DFT results

Compound  Space group  Theory  Result
SnTe5  P-3m1  r²SCAN+rVV10  net moment 0.0 μB/atom
Y2CuSe  Cmcm  the RPA on the bulk modulus (on r²SCAN's orbitals)  bulk modulus by the RPA 79.4 GPa
GaSiO3  P21  HSE06  calculated least direct gap 3.36 eV
Pb2O3 (1 0 0)  P21/c  r2SCAN  surface energy 0.4 J/m2